r2SCAN on HSE06 geometries predicts that Lu_{Hf}–Ta_{Hf} in monoclinic hafnium oxide (charge -1, spin 1/2, about C1 symmetry, nucleus: Hf with 7 O at 2.04 to 2.24 Å, 3.41 Å from the atom with the most spin) (remark: hardly checked against measurements for such a metal; the isotropic part lacks core polarization) has a Hf-177 isotropic HFCC of 20.5 MHz and a ¹⁷⁷Hf anisotropic hyperfine parameter b (A∥ = a + 2b) of -0.31 MHz.
transition-state theory on ωB97M-V//r2SCAN+rVV10 predicts that the reaction O-H* + ZnEt2 → O-ZnEt* + C2H6 (first ligand exchange) on amorphous Al2O3 with 7.2 OH per nm² (1.11 nm² cell) (remark: r2SCAN+rVV10 missed its lab check on barriers; one patch of a glass that a learned potential made) has a log10[k(100 °C)/s⁻¹], starting from the adsorbed state of 6.2, a log10[k(200 °C)/s⁻¹], starting from the adsorbed state of 7.5, a log10[k(300 °C)/s⁻¹], starting from the adsorbed state of 8.3 and a log10[k(400 °C)/s⁻¹], starting from the adsorbed state of 8.9.
r2SCAN+rVV10 on rev-vdW-DF2 geometries predicts that an ordered monolayer of the silanetriol C7H10O3Si (O-H* + R-Si(OH)3 → O-Si(OH)2R* + H2O, R = benzyl) on OH-saturated 4H-SiC(0001), each outermost Si carrying one OH (2-molecule cell, 4.07 molecules/nm²) (remark: not checked against measurements; on the hexagonally stacked one of this polytype's two terraces; the silanes aren't cross-linked) has a monolayer formation energy per molecule from the uncoated substrate and the vapor (negative values favorable) of -0.74 eV.
r²SCAN predicts that the point defect Hᵢ in Ta (tantalum) (P4₂/mnm) (lowest-energy site, H coordinated by 4 Ta) has a Bader charge on H of -0.71 e and a volume of the H atom's Bader basin of 4.7 Å³.